Calculations on triclinic Sb<sub>6</sub>SeS<sub>5</sub> in #1 with HSE06+D3(BJ) (remark: doubtful: it includes the strain energy of another functional's geometry) yield a ΔH<sub>mix</sub> relative to SbSe (Imm2) and SbS (Imm2) of 3.402 meV/atom.